Calculated properties

InGaZnO4 (amorphous, low density, 5.24 g/cm³), Ga atom (bonded to 5 O; 2.68 Å from the defect) at an O vacancy (charge +2; the missing O was bonded to 2 Ga and 1 Zn; nearest metals Zn at 2.3 Å, Ga at 2.5 Å, Ga at 2.7 Å, In at 3.3 Å and Ga at 3.8 Å)
functional: r²SCAN
remark: not checked against measurements; a learned potential made the glass; includes a lasting rearrangement of the glass; without the cell's charged background, about 0.2 eV higher per unit of positive charge; with the core hole its sign may differ
initial-state Ga 1s core-level shift (CLS) from the mean Ga binding energy in the defect-free film: 0.57 eV
initial-state gallium 1s core-electron binding energy minus that of the same atom without the defect: 0.11 eV